We ran PBEsol on HSE06 geometries on zirconium-site gallium neighboring an oxygen vacancy defect in baddeleyite (zirconium(IV) oxide) (charge 0, spin 1/2, on the O site with 3 Zr at a mean 2.09 Å, about C1 symmetry, nucleus: O with 1 Ga at 1.91 Å and 2 Zr at 2.04 to 2.16 Å, 4.04 Å from the atom with the most spin) (remark: this charge is never the stable one) and found that its isotropic ¹⁷O hyperfine coupling a is -22.6 MHz, its axial ¹⁷O hyperfine coupling b (A∥ = a + 2b) is -2.61 MHz, its quadrupole coupling eQVzz/h of ¹⁷O is -2.50 MHz and its net spin on the atom (in its Voronoi cell) is 0.033 electrons.
When hafnium-site aluminum neighboring a copper interstitial in monoclinic hafnium(IV) oxide (charge +1, spin 1/2, about C1 symmetry, nucleus: O with 1 Cu at 1.95 Å and 3 Hf at 2.14 to 2.23 Å, 1.95 Å from the atom with the most spin) is calculated with r²SCAN on HSE06 geometries (remark: in a test radical the isotropic part was over 25% off the all-electron value), the isotropic ¹⁷O hyperfine coupling a is -42.8 MHz and the axial ¹⁷O hyperfine coupling b (A∥ = a + 2b) is -17.2 MHz.
When aluminum-site lanthanum neighboring aluminum-site yttrium in α-aluminum(III) oxide (charge +1, spin 1/2, about C1 symmetry, nucleus: O with 2 Al at 1.88 to 1.95 Å, 1 O at 2.12 Å, 1 La at 2.20 Å and 1 Y at 2.26 Å, 2.12 Å from the atom with the most spin) is calculated with PBEsol on HSE06 geometries, the isotropic ¹⁷O hyperfine coupling a is -46.6 MHz, the axial ¹⁷O hyperfine coupling b (A∥ = a + 2b) is -56.5 MHz, the quadrupole coupling eQVzz/h of ¹⁷O is -4.78 MHz and the net spin on the atom (in its Voronoi cell) is 0.344 electrons.
We ran DD-PBE0 on HSE06 geometries on gallium-site calcium neighboring a hydrogen interstitial in β-gallium sesquioxide (charge +1, spin 1/2, on the Ga site with 6 O at a mean 2.00 Å, about C1 symmetry, nucleus: O with 3 Ga at 1.86 to 1.95 Å, 2.77 Å from the atom with the most spin) and found that its isotropic ¹⁷O hyperfine coupling a is -7.40 MHz, its axial ¹⁷O hyperfine coupling b (A∥ = a + 2b) is -6.66 MHz, its quadrupole coupling eQVzz/h of ¹⁷O is 6.71 MHz and its net spin on the atom (in its Voronoi cell) is 0.035 electrons.
When oxygen-site fluorine neighboring hafnium-site yttrium in ordered Hf0.5Zr0.5O2 [Pc] (polar orthorhombic phase, Hf and Zr in alternate (001) planes, charge -1, spin 1/2, on the O site with 1 Hf and 2 Zr at a mean 2.11 Å, about C1 symmetry, nucleus: O with 2 Zr at 2.03 to 2.22 Å, 1 Hf at 2.11 Å and 1 Y at 3.00 Å, 2.22 Å from the atom with the most spin) is calculated with r²SCAN on HSE06 geometries (remark: this charge is never the stable one; in a test radical the isotropic part was over 25% off the all-electron value), the isotropic ¹⁷O hyperfine coupling a is -8.58 MHz and the axial ¹⁷O hyperfine coupling b (A∥ = a + 2b) is -4.12 MHz.
When germanium-site mercury in argutite (germanium(IV) oxide) (charge -1, spin 1/2, about D2h symmetry, nucleus: O with 3 Ge at 1.87 to 1.90 Å, 4.46 Å from the atom with the most spin, mean of 8 alike) is calculated with DFT-HSE06, the isotropic ¹⁷O hyperfine coupling a is -1.92 MHz, the axial ¹⁷O hyperfine coupling b (A∥ = a + 2b) is -1.49 MHz, the quadrupole coupling eQVzz/h of ¹⁷O is 8.06 MHz, the field-gradient asymmetry η is 0.14, the net spin on the atom (in its Voronoi cell) is 0.007 electrons and the net p spin on the atom (in its PAW sphere) is 0.006 electrons.
When Y on Zr's site next to interstitial H in ZrSiO4 [I41/amd] (charge -1, spin 1/2, about C1 symmetry, nucleus: O with 1 H at 0.98 Å, 1 Si at 1.68 Å, 1 Zr at 2.33 Å and 1 Y at 2.50 Å, 2.33 Å from the atom with the most spin) is calculated with DFT-HSE06 (remark: this charge is never the stable one), the isotropic ¹⁷O hyperfine coupling a is 5.84 MHz, the axial ¹⁷O hyperfine coupling b (A∥ = a + 2b) is -0.88 MHz, the quadrupole coupling eQVzz/h of ¹⁷O is -6.28 MHz, the field-gradient asymmetry η is 0.87, the net spin on the atom (in its Voronoi cell) is 0.026 electrons and the net s spin on the atom (in its PAW sphere) is -0.001 electrons.
We ran r²SCAN on HSE06 geometries on B on Mg's site next to Sc on Mg's site in MgO [Fm-3m] (charge +1, spin 1/2, about Cs symmetry, nucleus: O with 4 Mg at 1.98 to 2.12 Å and 1 Sc at 2.04 Å, 2.76 Å from the atom with the most spin, mean of 2 alike) (remark: in a test radical the isotropic part was over 25% off the all-electron value) and found that its isotropic ¹⁷O hyperfine coupling a is -45.1 MHz and its axial ¹⁷O hyperfine coupling b (A∥ = a + 2b) is -5.15 MHz.
We ran r²SCAN on HSE06 geometries on Ti on Hf's site next to a vacancy of Si in HfSiO4 [I41/amd] (charge -3, spin 1/2, about Cs symmetry, nucleus: O with 1 Si at 1.62 Å and 2 Hf at 2.26 to 2.27 Å, 2.21 Å from the atom with the most spin) (remark: in a test radical the isotropic part was over 25% off the all-electron value) and found that its isotropic ¹⁷O hyperfine coupling a is -86.3 MHz and its axial ¹⁷O hyperfine coupling b (A∥ = a + 2b) is -15.3 MHz.
When titanium-site aluminum neighboring titanium-site yttrium in anatase (titanium(IV) oxide) (charge -1, spin 1/2, about Cs symmetry, nucleus: O with 1 Al at 2.03 Å, 1 Ti at 2.16 Å and 1 Y at 2.34 Å, with the most spin) is calculated with DD-PBE0 on HSE06 geometries (remark: this charge is never the stable one), the isotropic ¹⁷O hyperfine coupling a is -42.7 MHz, the axial ¹⁷O hyperfine coupling b (A∥ = a + 2b) is -127 MHz, the quadrupole coupling eQVzz/h of ¹⁷O is -14.3 MHz and the net spin on the atom (in its Voronoi cell) is 0.867 electrons.
We ran DFT-HSE06 on Al on Y's site next to Si on Y's site in cubic Y2O3 [Ia-3] (charge 0, spin 1/2, on the Y site with 6 O at a mean 2.28 Å and the Y site with 6 O at a mean 2.28 Å, about C1 symmetry, nucleus: O with 4 Y at 2.22 to 2.30 Å, 4.18 Å from the atom with the most spin) (remark: this charge is never the stable one) and found that its isotropic ¹⁷O hyperfine coupling a is -14.5 MHz, its axial ¹⁷O hyperfine coupling b (A∥ = a + 2b) is -2.63 MHz, its net spin on the atom (in its Voronoi cell) is 0.060 electrons, its net s spin on the atom (in its PAW sphere) is 0.002 electrons and its net p spin on the atom (in its PAW sphere) is 0.010 electrons.
We ran r²SCAN on HSE06 geometries on oxygen-site sulfur neighboring oxygen-site sulfur in alpha-quartz silicon(IV) oxide [P3_221] (charge +1, spin 1/2, about C2 symmetry, nucleus: O with 2 Si at 1.60 to 1.62 Å, 2.89 Å from the atom with the most spin, mean of 2 alike) (remark: in a test radical the isotropic part was over 25% off the all-electron value) and found that its isotropic ¹⁷O hyperfine coupling a is -11.0 MHz and its axial ¹⁷O hyperfine coupling b (A∥ = a + 2b) is -4.27 MHz.